PBEsol+D3 predicts that InB2As3 [P-6m2] has a theoretical band gap of 0.00 eV.
GFN1-xTB (tight binding) gives SnGe [F-43m, No. 216] a bulk modulus of 65 GPa.
DFT (PBEsol) predicts that delafossite CuRhO2 ((0001) biaxial strain, ε∥ = +3%, ε⊥ = 0) has an energy relative to the unstrained cell of 20.24 meV/atom and a mean in-plane stress, positive in tension of 9.246 GPa.
DFT (PBE) predicts that Co10Ni12AlC6 [Fm-3m, No. 225] has a magnetic moment of 0.34 μB/atom.
SCAN predicts that RhCuAl2 [Fm-3m, No. 225] has a density of states within about 0.2 eV of the Fermi level of 0.343 states/eV per atom and a mean Fermi velocity of 8.781 10⁵ m/s.
TPSS predicts that Sr2RuSnO6 [P4/mbm] (remark: doubtful: it includes the strain energy of another functional's geometry) has a formation energy of -2.08 eV/atom.
PBE+D3(BJ) predicts that W3MoSe8 [Imm2, No. 44] (-0.75% (010) biaxial strain) has a lattice constant a of 3.256 Å, a lattice constant b of 25.62 Å, a lattice constant c of 5.640 Å, a density of 9.032 g/cm³, a mean distance to the nearest neighbour of 2.529 Å and a shortest distance from Se to its first shell of neighbours of 2.525 Å.
DFT (PBEsol) gives B20 cobalt monosilicide [P213, No. 198] (+1.6% (111) biaxial strain) a lowest optical phonon at the zone centre (negative if imaginary) of 189.2 cm⁻¹.